Relaxed structures from a DFT study of Ge on Al's site next to Ti on Al's site in AlN (P63mc)

They can include metastable forms and reference structures, such as a clean host or a free molecule. Learned potentials proposed many of the starting structures, and made any amorphous part.

A periodic cell (Al148GeN150Ti, charge +2), relaxed in DD-r2SCAN (23.6% exact exchange):
300
Lattice="15.468 0 0 -7.734 13.3956 0 0 0 14.8518" pbc="T T T"
Al -0.002 7.148 0
N -0.001 1.784 1.895
N 3.093 1.783 1.892
N 6.187 1.786 1.889
N 9.281 1.786 1.889
N 12.374 1.785 1.889
N -1.547 4.461 1.897
N 1.549 4.457 1.889
N 4.64 4.464 1.894
N 7.734 4.465 1.89
N 10.828 4.465 1.891
N -3.099 7.147 1.892
N 0.003 7.144 1.93
N 3.1 7.146 1.893
N 6.189 7.145 1.889
N 9.279 7.145 1.889
N -4.643 9.824 1.89
N -1.553 9.827 1.891
N 1.55 9.827 1.892
N 4.641 9.824 1.891
N 7.733 9.824 1.889
N -6.189 12.502 1.89
N -3.096 12.503 1.889
N -0.001 12.503 1.89
N 3.094 12.504 1.889
N 6.187 12.502 1.89
Al -0.001 3.563 2.431
Al 3.102 3.563 2.431
Al -1.569 6.245 2.428
Al 1.569 6.24 2.403
Al -0.002 8.958 2.427
Al 1.547 0.885 2.467
Al 4.645 0.89 2.466
Al 7.735 0.895 2.47
Al 10.825 0.893 2.469
Al 13.916 0.888 2.467
Al 6.194 3.568 2.467
Al 9.279 3.57 2.47
Al 12.363 3.564 2.466
Al 10.816 6.25 2.468
Al 4.654 6.251 2.465
Al 7.736 6.251 2.469
Al -3.103 8.936 2.467
Al 3.1 8.938 2.465
Al 6.19 8.932 2.47
Al 9.277 8.931 2.47
Al -4.643 11.61 2.47
Al -1.549 11.62 2.467
Al 1.548 11.621 2.468
Al 4.64 11.612 2.47
Al 7.732 11.608 2.47
N 1.547 0.894 4.364
N 4.64 0.9 4.361
N 7.733 0.895 4.363
N 10.827 0.895 4.362
N 13.922 0.9 4.363
N 0.022 3.584 4.366
N 3.081 3.574 4.364
N 6.182 3.569 4.362
N 9.28 3.571 4.363
N 12.377 3.567 4.362
N -1.572 6.24 4.36
N 1.588 6.195 4.356
N 4.649 6.246 4.362
N 7.733 6.248 4.362
N 10.821 6.248 4.362
N -3.095 8.932 4.364
N 3.086 8.923 4.364
N 6.184 8.929 4.363
N 9.279 8.93 4.364
N -0.003 8.961 4.357
N -4.64 11.612 4.364
N -1.549 11.62 4.362
N 1.547 11.617 4.362
N 4.637 11.61 4.363
N 7.732 11.611 4.363
Al 9.28 1.786 4.949
Al 7.737 4.464 4.948
Al 10.819 4.462 4.949
Al 6.202 7.148 4.949
Al 9.272 7.146 4.949
Ti -0.014 7.158 4.905
Al -4.653 9.83 4.949
Al 4.648 9.83 4.948
Al 7.732 9.825 4.948
Al -6.19 12.494 4.949
Al -3.098 12.508 4.949
Al 3.097 12.51 4.949
Al 6.185 12.499 4.948
Al -0.001 1.748 4.957
Al 3.097 1.749 4.958
Al 6.192 1.784 4.951
Al 12.367 1.777 4.951
Al -1.577 4.44 4.966
Ge 1.561 4.423 4.962
Al 4.671 4.475 4.958
Al -3.145 7.162 4.959
Al 3.155 7.163 4.962
Al -1.585 9.86 4.958
Al 1.577 9.859 4.96
Al 0 12.511 4.95
N 0.001 1.79 6.838
N 3.091 1.788 6.839
N 6.185 1.787 6.84
N 9.281 1.786 6.839
N 12.376 1.787 6.84
N -1.542 4.465 6.838
N 1.547 4.462 6.821
N 4.635 4.465 6.839
N 7.732 4.465 6.837
N 10.83 4.466 6.838
N -3.095 7.145 6.838
N -0.001 7.143 6.813
N 3.092 7.141 6.837
N 6.185 7.144 6.839
N 9.28 7.145 6.838
N -4.641 9.824 6.838
N -1.549 9.825 6.838
N 1.546 9.823 6.839
N 4.637 9.822 6.837
N 7.732 9.824 6.838
N -6.189 12.505 6.838
N -3.096 12.504 6.838
N -0.001 12.502 6.84
N 3.093 12.503 6.839
N 6.187 12.504 6.837
Al 1.546 0.885 7.435
Al 4.645 0.889 7.431
Al 7.735 0.895 7.427
Al 10.825 0.893 7.428
Al 13.915 0.887 7.43
Al 3.124 3.552 7.449
Al 6.195 3.569 7.43
Al 9.279 3.571 7.426
Al 12.362 3.565 7.434
Al -1.58 6.239 7.445
Al 10.816 6.249 7.432
Al 4.652 6.251 7.437
Al 7.735 6.251 7.428
Al -3.102 8.936 7.435
Al 3.1 8.939 7.436
Al 6.189 8.932 7.427
Al 9.277 8.931 7.427
Al -0.003 8.969 7.442
Al -4.643 11.61 7.428
Al -1.55 11.62 7.431
Al 1.548 11.62 7.432
Al 4.64 11.611 7.427
Al 7.732 11.608 7.426
Al -0.024 3.551 7.451
Al 1.572 6.263 7.451
N 1.546 0.895 9.318
N 4.638 0.895 9.317
N 7.733 0.893 9.315
N 10.828 0.894 9.316
N 13.923 0.896 9.316
N 0.004 3.577 9.32
N 3.086 3.576 9.319
N 6.183 3.573 9.316
N 9.281 3.573 9.315
N 12.378 3.575 9.318
N 1.542 6.247 9.314
N -1.543 6.253 9.317
N 4.636 6.251 9.32
N 7.733 6.251 9.315
N 10.829 6.252 9.317
N -3.093 8.93 9.319
N -0.001 8.924 9.315
N 3.09 8.927 9.319
N 6.185 8.93 9.315
N 9.28 8.93 9.315
N -4.641 11.61 9.315
N -1.548 11.608 9.317
N 1.545 11.607 9.317
N 4.639 11.609 9.315
N 7.733 11.61 9.315
Al -0.001 1.78 9.911
Al 3.093 1.781 9.91
Al 6.188 1.786 9.904
Al 9.28 1.786 9.902
Al 12.373 1.784 9.905
Al -1.55 4.465 9.916
Al 1.546 4.463 9.927
Al 4.644 4.466 9.911
Al 7.734 4.466 9.903
Al 10.825 4.465 9.905
Al -3.099 7.147 9.911
Al -0.004 7.146 9.919
Al 3.098 7.147 9.914
Al 6.19 7.146 9.905
Al 9.279 7.146 9.903
Al -4.644 9.825 9.904
Al -1.551 9.826 9.91
Al 1.548 9.826 9.91
Al 4.643 9.825 9.904
Al 7.733 9.824 9.901
Al -6.189 12.5 9.904
Al -3.096 12.502 9.904
Al -0.001 12.505 9.904
Al 3.094 12.503 9.903
Al 6.187 12.501 9.903
N 0 1.788 11.797
N 3.092 1.787 11.796
N 6.186 1.786 11.792
N 9.28 1.786 11.791
N 12.375 1.787 11.793
N -1.546 4.467 11.802
N 1.546 4.467 11.809
N 4.639 4.465 11.797
N 7.733 4.465 11.792
N 10.828 4.465 11.793
N -3.091 7.143 11.799
N 0 7.144 11.805
N 3.09 7.142 11.8
N 6.186 7.144 11.793
N 9.281 7.144 11.792
N -4.641 9.823 11.792
N -1.545 9.822 11.798
N 1.544 9.822 11.798
N 4.639 9.823 11.793
N 7.733 9.824 11.791
N -6.188 12.503 11.793
N -3.094 12.503 11.793
N -0.001 12.502 11.793
N 3.093 12.502 11.792
N 6.186 12.503 11.792
Al 1.546 0.89 12.379
Al 4.642 0.892 12.377
Al 7.734 0.894 12.375
Al 10.826 0.893 12.375
Al 13.918 0.89 12.377
Al -0.003 3.568 12.385
Al 3.098 3.569 12.383
Al 6.19 3.571 12.377
Al 9.279 3.571 12.376
Al 12.37 3.57 12.378
Al -1.55 6.252 12.388
Al 1.547 6.254 12.391
Al 4.644 6.251 12.379
Al 7.734 6.251 12.375
Al 10.824 6.25 12.377
Al -3.097 8.932 12.378
Al -0.001 8.934 12.386
Al 3.095 8.934 12.379
Al 6.188 8.931 12.376
Al 9.279 8.931 12.375
Al -4.642 11.609 12.376
Al -1.547 11.613 12.377
Al 1.546 11.613 12.376
Al 4.64 11.61 12.376
Al 7.733 11.609 12.376
N 1.546 0.892 14.271
N 4.641 0.893 14.268
N 7.734 0.893 14.266
N 10.827 0.893 14.266
N 13.92 0.892 14.269
N -0.002 3.57 14.278
N 3.096 3.57 14.276
N 6.188 3.572 14.268
N 9.28 3.572 14.267
N 12.373 3.572 14.271
N -1.546 6.252 14.287
N 1.546 6.253 14.29
N 4.642 6.251 14.271
N 7.734 6.251 14.267
N 10.826 6.251 14.269
N -3.096 8.931 14.27
N -0.001 8.93 14.285
N 3.094 8.932 14.271
N 6.186 8.931 14.267
N 9.28 8.93 14.267
N -4.641 11.61 14.268
N -1.547 11.611 14.268
N 1.546 11.611 14.268
N 4.64 11.61 14.267
N 7.733 11.609 14.267
Al -0.002 1.777 14.847
Al 3.095 1.778 14.845
Al 6.189 1.785 14.847
Al 9.28 1.786 14.848
Al 12.371 1.783 14.847
Al -1.554 4.459 14.845
Al 1.549 4.457 14.836
Al 4.648 4.465 14.846
Al 7.736 4.465 14.848
Al 10.823 4.464 14.848
Al -3.105 7.149 14.846
Al 6.192 7.146 14.847
Al 9.278 7.146 14.848
Al 3.105 7.15 14.844
Al -4.646 9.825 14.848
Al -1.555 9.831 14.845
Al 1.552 9.831 14.845
Al 4.645 9.827 14.848
Al 7.734 9.824 14.848
Al -6.189 12.499 14.848
Al -3.096 12.503 14.847
Al 0 12.506 14.848
Al 3.094 12.505 14.847
Al 6.186 12.5 14.848

A periodic cell (Al148GeN150Ti, charge +1, net moment 1 μB), relaxed in DD-r2SCAN (23.6% exact exchange):
300
Lattice="15.468 0 0 -7.734 13.3956 0 0 0 14.8518" pbc="T T T"
Al -0.001 1.786 0.001
Al 3.091 1.785 0.002
Al 6.187 1.782 0.006
Al 9.28 1.782 0.006
Al 12.375 1.785 0.002
Al -1.546 4.465 0.001
Al 1.545 4.465 0.001
Al 4.635 4.465 0.006
Al 7.733 4.469 0.026
Al 10.831 4.465 0.006
Al -3.09 7.147 0.001
Al -0.001 7.145 0
Al 3.088 7.147 0.001
Al 6.186 7.144 0.014
Al 9.281 7.144 0.014
Al -4.638 9.825 0.001
Al -1.546 9.824 0.001
Al 1.545 9.824 0.001
Al 4.637 9.825 0.001
Al 7.733 9.827 0.002
Al -6.188 12.503 0
Al -3.094 12.502 0.001
Al -0.001 12.5 0.003
Al 3.092 12.502 0.001
Al 6.187 12.503 0
N -0.001 1.786 1.891
N 3.093 1.786 1.892
N 6.187 1.786 1.893
N 9.28 1.786 1.893
N 12.374 1.786 1.892
N -1.547 4.465 1.891
N 1.546 4.465 1.891
N 4.637 4.463 1.891
N 7.733 4.471 1.916
N 10.829 4.463 1.891
N -3.091 7.146 1.889
N -0.001 7.145 1.889
N 3.09 7.146 1.889
N 6.19 7.142 1.91
N 9.276 7.142 1.91
N -4.638 9.825 1.889
N -1.547 9.825 1.891
N 1.545 9.825 1.891
N 4.637 9.825 1.889
N 7.733 9.826 1.89
N -6.188 12.503 1.891
N -3.093 12.503 1.89
N -0.001 12.504 1.893
N 3.092 12.503 1.89
N 6.186 12.503 1.891
Al 1.545 0.892 2.475
Al 4.637 0.891 2.475
Al 7.733 0.891 2.478
Al 10.829 0.891 2.475
Al 13.921 0.892 2.475
Al -0.001 3.571 2.475
Al 3.089 3.57 2.477
Al 6.179 3.568 2.477
Al 9.288 3.568 2.477
Al 12.378 3.57 2.477
Al 4.629 6.248 2.47
Al 10.837 6.248 2.47
Al -1.544 6.251 2.474
Al 1.543 6.251 2.474
Al 7.733 6.255 2.509
Al -3.092 8.932 2.475
Al -0.001 8.931 2.475
Al 3.09 8.932 2.475
Al 6.184 8.941 2.47
Al 9.282 8.941 2.47
Al -4.64 11.612 2.474
Al -1.547 11.61 2.476
Al 1.546 11.61 2.476
Al 4.639 11.612 2.474
Al 7.733 11.613 2.475
N 1.545 0.892 4.366
N 4.637 0.891 4.366
N 7.733 0.894 4.371
N 10.83 0.891 4.366
N 13.921 0.892 4.366
N -0.001 3.57 4.367
N 3.089 3.57 4.369
N 6.174 3.565 4.363
N 9.292 3.565 4.363
N 12.377 3.57 4.369
N -1.543 6.249 4.364
N 1.541 6.249 4.364
N 4.622 6.246 4.357
N 10.844 6.246 4.357
N 7.733 6.258 4.443
N -3.093 8.931 4.367
N -0.001 8.93 4.366
N 3.091 8.931 4.367
N 6.182 8.945 4.358
N 9.285 8.945 4.358
N -4.64 11.614 4.364
N -1.547 11.61 4.367
N 1.546 11.61 4.367
N 4.638 11.614 4.364
N 7.733 11.611 4.367
Al -0.001 1.785 4.949
Al 3.09 1.783 4.949
Al 6.181 1.777 4.949
Al 9.286 1.777 4.949
Al 12.377 1.783 4.949
Al 7.733 4.427 4.934
Al -1.544 4.465 4.95
Al 1.542 4.465 4.95
Al 4.632 4.463 4.947
Al 10.835 4.463 4.947
Al -3.08 7.146 4.949
Al -0.001 7.145 4.949
Al 3.079 7.146 4.949
Al 6.141 7.169 4.921
Al 9.325 7.169 4.921
Al -4.633 9.833 4.948
Al -1.545 9.825 4.95
Al 1.544 9.825 4.95
Al 4.632 9.833 4.948
Al 7.733 9.827 4.946
Al -6.187 12.503 4.949
Al -3.094 12.502 4.949
Al 3.093 12.502 4.949
Al 6.186 12.503 4.949
Al -0.001 12.5 4.95
N -0.001 1.784 6.841
N 3.09 1.783 6.842
N 6.176 1.768 6.845
N 9.291 1.768 6.845
N 12.376 1.783 6.842
N 7.733 4.35 6.809
N -1.546 4.463 6.844
N 1.544 4.463 6.844
N 4.638 4.462 6.847
N 10.829 4.463 6.847
N -3.064 7.146 6.841
N -0.001 7.146 6.841
N 3.063 7.146 6.841
N 6.059 7.201 6.809
N 9.407 7.201 6.809
N -4.624 9.844 6.84
N -1.543 9.827 6.841
N 1.542 9.827 6.841
N 4.623 9.843 6.84
N 7.733 9.815 6.842
N -6.188 12.501 6.842
N -3.093 12.504 6.842
N -0.001 12.502 6.842
N 3.091 12.504 6.842
N 6.187 12.501 6.842
Ti 7.734 6.32 7.259
Al 1.543 0.891 7.425
Al 4.631 0.885 7.424
Al 7.733 0.886 7.42
Al 10.835 0.885 7.424
Al 13.924 0.891 7.425
Al 6.179 3.547 7.396
Al 9.288 3.547 7.395
Al -0.001 3.567 7.425
Al 3.085 3.566 7.423
Al 12.381 3.566 7.423
Al -1.533 6.249 7.428
Al 1.532 6.249 7.428
Al 4.586 6.25 7.43
Al 10.88 6.25 7.43
Al -3.085 8.934 7.424
Al -0.001 8.931 7.425
Al 3.084 8.934 7.424
Al 6.159 8.966 7.427
Al 9.307 8.966 7.427
Al -4.636 11.62 7.427
Al -1.547 11.61 7.424
Al 1.546 11.61 7.424
Al 4.635 11.62 7.427
Al 7.733 11.611 7.424
N 1.546 0.893 9.317
N 4.641 0.9 9.319
N 7.733 0.896 9.317
N 10.825 0.9 9.319
N 13.92 0.893 9.317
N -0.001 3.569 9.317
N 3.1 3.57 9.317
N 6.206 3.583 9.323
N 9.261 3.583 9.323
N 12.367 3.57 9.317
N -1.546 6.249 9.32
N 1.544 6.249 9.32
N 4.635 6.251 9.322
N 10.832 6.251 9.322
N -3.094 8.931 9.317
N -0.001 8.93 9.317
N 3.093 8.931 9.317
N 6.187 8.929 9.317
N 9.28 8.929 9.317
N -4.641 11.612 9.319
N -1.548 11.612 9.317
N 1.547 11.612 9.317
N 4.64 11.612 9.319
N 7.733 11.607 9.316
N 7.733 6.234 9.363
Al -0.001 1.784 9.902
Al 3.089 1.783 9.904
Al 6.187 1.76 9.912
Al 9.28 1.76 9.912
Al 12.378 1.783 9.904
Al -1.544 4.464 9.902
Al 1.543 4.464 9.902
Al 4.617 4.478 9.913
Ge 7.733 4.471 9.906
Al 10.849 4.478 9.913
Al -3.084 7.149 9.907
Al -0.001 7.145 9.904
Al 3.082 7.149 9.907
Al 6.164 7.159 9.915
Al 9.303 7.159 9.915
Al -4.636 9.828 9.905
Al -1.546 9.825 9.901
Al 1.545 9.825 9.901
Al 4.635 9.828 9.905
Al 7.733 9.826 9.905
Al -6.189 12.503 9.902
Al -3.095 12.502 9.903
Al -0.001 12.496 9.901
Al 3.093 12.502 9.903
Al 6.187 12.503 9.902
N -0.001 1.786 11.792
N 3.094 1.786 11.793
N 6.188 1.789 11.794
N 9.279 1.789 11.794
N 12.373 1.787 11.793
N -1.549 4.465 11.791
N 1.547 4.464 11.791
N 4.644 4.466 11.795
N 7.733 4.459 11.78
N 10.823 4.466 11.795
N -3.094 7.144 11.795
N -0.001 7.145 11.793
N 3.093 7.144 11.795
N 6.183 7.143 11.799
N 9.283 7.143 11.799
N -4.641 9.823 11.794
N -1.547 9.824 11.791
N 1.546 9.824 11.791
N 4.64 9.823 11.794
N 7.733 9.82 11.795
N -6.188 12.502 11.792
N -3.093 12.504 11.792
N -0.001 12.505 11.791
N 3.092 12.504 11.792
N 6.187 12.502 11.792
Al 1.544 0.892 12.378
Al 4.635 0.889 12.381
Al 7.733 0.888 12.385
Al 10.832 0.889 12.381
Al 13.922 0.892 12.378
Al -0.001 3.571 12.378
Al 3.087 3.57 12.381
Al 6.166 3.559 12.398
Al 9.301 3.559 12.398
Al 12.38 3.57 12.381
Al -1.545 6.251 12.379
Al 1.544 6.251 12.379
Al 4.634 6.255 12.389
Al 7.733 6.277 12.391
Al 10.832 6.255 12.389
Al -3.092 8.932 12.379
Al -0.001 8.931 12.377
Al 3.09 8.932 12.379
Al 6.184 8.936 12.385
Al 9.283 8.936 12.385
Al -4.641 11.611 12.378
Al -1.547 11.609 12.378
Al 1.546 11.609 12.378
Al 4.64 11.611 12.378
Al 7.733 11.611 12.378
N 1.546 0.893 14.268
N 4.641 0.895 14.268
N 7.733 0.894 14.27
N 10.825 0.895 14.268
N 13.92 0.893 14.268
N -0.001 3.572 14.267
N 3.094 3.572 14.268
N 6.193 3.576 14.274
N 9.274 3.576 14.274
N 12.372 3.572 14.268
N 7.733 6.246 14.271
N -1.547 6.25 14.267
N 1.546 6.25 14.267
N 4.641 6.252 14.276
N 10.825 6.252 14.276
N -3.093 8.931 14.267
N -0.001 8.931 14.267
N 3.092 8.931 14.267
N 6.187 8.927 14.274
N 9.28 8.927 14.274
N -4.641 11.61 14.267
N -1.547 11.611 14.267
N 1.546 11.611 14.267
N 4.639 11.61 14.267
N 7.733 11.609 14.267

A periodic cell (Al148GeN150Ti, charge -1, net moment 1 μB), relaxed in DD-r2SCAN (23.6% exact exchange):
300
Lattice="15.468 0 0 -7.734 13.3956 0 0 0 14.8518" pbc="T T T"
Al -0.012 1.78 0.006
Al 3.089 1.785 -0.001
Al 9.28 1.76 0.01
Al 12.358 1.765 0.006
Al 1.542 4.463 -0.001
Al 4.638 4.465 -0.001
Al 10.822 4.456 0.003
Al 9.276 7.143 0.002
Al 4.617 9.837 0.01
Al 7.722 9.825 0.003
Al 6.159 12.501 0.007
Ge 2.939 12.414 0.056
N 1.554 9.734 1.821
N -0.075 12.554 1.821
N -0.005 1.784 1.897
N 3.092 1.788 1.889
N 6.184 1.802 1.884
N 9.301 1.785 1.906
N 12.387 1.818 1.894
N -1.541 4.473 1.886
N 1.547 4.464 1.889
N 4.64 4.466 1.888
N 7.733 4.468 1.886
N 10.828 4.47 1.896
N -3.095 7.146 1.888
N -0.006 7.136 1.882
N 3.105 7.135 1.884
N 6.188 7.143 1.886
N 9.281 7.145 1.891
N -4.641 9.823 1.888
N -1.545 9.825 1.875
N 4.649 9.843 1.906
N 7.737 9.823 1.896
N -6.178 12.505 1.886
N -3.104 12.503 1.882
N 6.22 12.499 1.894
Ti 1.755 11.731 2.274
Al 1.546 0.894 2.475
Al 4.644 0.893 2.466
Al 7.73 0.9 2.474
Al 13.91 0.887 2.494
Al -0.001 3.573 2.475
Al 3.094 3.573 2.473
Al 6.186 3.577 2.474
Al 9.277 3.58 2.484
Al 12.387 3.594 2.483
Al 4.643 6.249 2.474
Al -1.545 6.256 2.473
Al 1.548 6.256 2.466
Al 7.734 6.252 2.474
Al 10.828 6.255 2.478
Al -3.087 8.935 2.468
Al 0.01 8.933 2.465
Al 3.097 8.925 2.474
Al 6.191 8.924 2.483
Al 9.284 8.93 2.478
Al -4.636 11.61 2.473
Al -1.54 11.618 2.465
Al 7.759 11.611 2.483
Al 10.872 1.015 2.645
Al 4.768 11.588 2.645
N 3.327 12.638 2.766
N 1.552 0.896 4.367
N 4.64 0.898 4.359
N 7.734 0.909 4.368
N 13.925 0.896 4.388
N 0.004 3.577 4.367
N 3.095 3.574 4.364
N 6.185 3.579 4.366
N 9.267 3.607 4.372
N 12.396 3.608 4.373
N 4.645 6.248 4.366
N -1.541 6.261 4.363
N 1.55 6.25 4.359
N 7.738 6.254 4.364
N 10.831 6.259 4.368
N -3.088 8.934 4.36
N 0.004 8.925 4.356
N 3.107 8.924 4.368
N 6.21 8.903 4.372
N 9.288 8.931 4.368
N -4.63 11.611 4.363
N -1.551 11.617 4.356
N 7.775 11.612 4.373
N 10.832 1.07 4.526
N 4.795 11.526 4.526
N 1.514 11.591 4.458
Al 3.137 12.528 4.737
Al 3.097 1.789 4.948
Al 6.186 1.789 4.946
Al 1.55 4.468 4.948
Al 3.095 7.143 4.946
Al -3.088 7.151 4.946
Al 0.006 7.151 4.942
Al -4.633 9.826 4.946
Al -1.534 9.832 4.934
Al 1.552 9.838 4.945
Al -3.085 12.506 4.942
Al 0.014 12.501 4.945
Al 0.007 1.791 4.955
Al 9.254 1.833 5.002
Al 12.407 1.838 5.014
Al -1.534 4.484 4.956
Al 4.639 4.466 4.951
Al 7.728 4.478 4.955
Al 10.83 4.471 4.954
Al 6.194 7.134 4.955
Al 9.283 7.147 4.951
Al 4.667 9.778 5.002
Al 7.739 9.825 4.954
Al -6.165 12.506 4.956
Al 6.247 12.506 5.014
N 0.013 1.795 6.847
N 3.094 1.789 6.84
N 6.176 1.795 6.837
N -1.539 4.475 6.847
N 1.549 4.465 6.84
N 4.639 4.465 6.842
N 7.73 4.474 6.847
N 10.829 4.471 6.848
N -3.093 7.146 6.839
N 0.001 7.141 6.834
N 3.095 7.132 6.837
N 6.191 7.138 6.847
N 9.281 7.145 6.844
N -4.639 9.825 6.839
N -1.548 9.824 6.827
N 1.551 9.801 6.847
N 7.739 9.824 6.848
N -6.176 12.506 6.847
N -3.097 12.507 6.834
N -0.018 12.519 6.847
N 3.116 12.517 6.788
N 9.255 1.811 6.88
N 12.41 1.814 6.889
N 4.648 9.79 6.88
N 6.228 12.521 6.889
Al 1.569 11.623 7.339
Al 1.552 0.895 7.429
Al 4.639 0.895 7.42
Al 7.721 0.9 7.424
Al 10.832 0.89 7.369
Al 0.003 3.577 7.429
Al 3.093 3.573 7.425
Al 6.185 3.575 7.426
Al 9.278 3.586 7.44
Al 12.38 3.589 7.444
Al 4.641 6.25 7.426
Al -1.544 6.257 7.424
Al 1.547 6.251 7.42
Al 7.735 6.253 7.433
Al 10.829 6.255 7.426
Al -3.091 8.933 7.417
Al 0 8.93 7.409
Al 3.092 8.918 7.425
Al 6.197 8.922 7.44
Al 9.284 8.931 7.426
Al -4.635 11.61 7.424
Al -1.547 11.611 7.409
Al 4.639 11.616 7.369
Al 7.751 11.607 7.445
Al 13.939 0.904 7.452
N 1.546 0.893 9.321
N 4.634 0.894 9.312
N 7.721 0.904 9.308
N 10.826 0.9 9.285
N 13.928 0.898 9.334
N -0.001 3.573 9.321
N 3.091 3.572 9.317
N 6.184 3.576 9.317
N 9.278 3.585 9.326
N 12.372 3.583 9.33
N -1.551 6.25 9.315
N 1.544 6.247 9.312
N 4.641 6.248 9.318
N 7.733 6.252 9.324
N 10.825 6.254 9.318
N -3.101 8.927 9.308
N -0.015 8.92 9.296
N 3.096 8.915 9.308
N 6.196 8.923 9.326
N 9.281 8.928 9.318
N -4.645 11.608 9.315
N -1.564 11.603 9.296
N 1.54 11.606 9.268
N 4.645 11.606 9.285
N 7.742 11.603 9.33
Al 1.542 9.816 9.843
Al -0.01 12.503 9.843
Al 3.09 12.502 9.835
Al 0 1.787 9.911
Al 3.091 1.786 9.902
Al 6.181 1.788 9.896
Al 9.281 1.785 9.872
Al 12.367 1.785 9.884
Al -1.548 4.466 9.907
Al 1.544 4.465 9.902
Al 4.638 4.465 9.901
Al 7.731 4.466 9.907
Al 10.824 4.469 9.909
Al -3.096 7.145 9.898
Al -0.003 7.141 9.891
Al 3.091 7.139 9.896
Al 6.185 7.143 9.907
Al 9.28 7.145 9.904
Al -4.642 9.823 9.898
Al -1.553 9.821 9.881
Al 4.639 9.825 9.872
Al 7.735 9.82 9.909
Al -6.188 12.503 9.907
Al -3.099 12.502 9.891
Al 6.182 12.498 9.884
N 1.537 9.791 11.725
N -0.034 12.512 11.725
N 3.074 12.492 11.728
N -0.006 1.784 11.8
N 3.086 1.785 11.793
N 6.175 1.79 11.785
N 9.276 1.783 11.767
N 12.365 1.779 11.779
N -1.553 4.458 11.796
N 1.542 4.461 11.793
N 4.636 4.463 11.791
N 7.73 4.463 11.798
N 10.821 4.463 11.798
N -3.1 7.141 11.789
N -0.008 7.131 11.779
N 3.09 7.134 11.785
N 6.183 7.144 11.798
N 9.277 7.143 11.795
N -4.648 9.821 11.789
N -1.558 9.818 11.77
N 4.635 9.822 11.767
N 7.728 9.821 11.798
N -6.197 12.502 11.796
N -3.11 12.504 11.779
N 6.176 12.5 11.779
Al 1.508 11.588 12.244
Al 7.729 0.89 12.343
Al 10.816 0.87 12.332
Al -0.01 8.922 12.345
Al 3.088 8.929 12.343
Al -1.559 11.607 12.345
Al 4.614 11.612 12.332
Al 1.54 0.892 12.38
Al 4.635 0.891 12.372
Al 13.909 0.887 12.37
Al -0.005 3.569 12.38
Al 3.089 3.571 12.376
Al 6.182 3.57 12.375
Al 9.277 3.559 12.375
Al 12.365 3.56 12.374
Al -1.554 6.245 12.373
Al 1.541 6.249 12.372
Al 4.635 6.249 12.375
Al 10.823 6.248 12.379
Al 7.73 6.25 12.379
Al -3.099 8.928 12.37
Al 6.174 8.935 12.375
Al 9.274 8.93 12.379
Al -4.65 11.608 12.373
Al 7.718 11.609 12.374
N 1.416 11.535 14.08
N 7.731 0.897 14.235
N 10.816 0.855 14.224
N -0.028 8.903 14.231
N 3.095 8.927 14.235
N -1.585 11.6 14.231
N 4.6 11.62 14.224
N 1.538 0.892 14.27
N 4.634 0.892 14.263
N 13.908 0.887 14.267
N -0.006 3.567 14.27
N 3.09 3.571 14.266
N 6.183 3.572 14.264
N 9.28 3.554 14.27
N 12.362 3.554 14.266
N -1.559 6.239 14.262
N 1.542 6.248 14.263
N 4.637 6.249 14.264
N 10.821 6.245 14.27
N 7.73 6.25 14.269
N -3.106 8.924 14.26
N 6.17 8.94 14.27
N 9.271 8.929 14.27
N -4.658 11.607 14.262
N 7.711 11.61 14.266
Al 6.187 1.783 14.845
Al -1.557 4.455 14.849
Al 7.733 4.459 14.848
Al -3.099 7.14 14.849
Al -0.012 7.135 14.846
Al 3.09 7.147 14.845
Al 6.18 7.148 14.848
Al -4.648 9.822 14.849
Al -1.554 9.82 14.834
Al 1.524 9.785 14.8
Al -6.202 12.5 14.849
Al -3.109 12.499 14.846
Al -0.045 12.503 14.801
